Q: What does HSE06 give for triclinic Cu(C10H10N4)(NO3)2 in P-1?
A: The calculated direct band gap is 3.69 eV.

Q: What does r2SCAN give for V2CoH6 in I4/mmm?
A: The mean atomic volume is 6.3 Å^3/atom.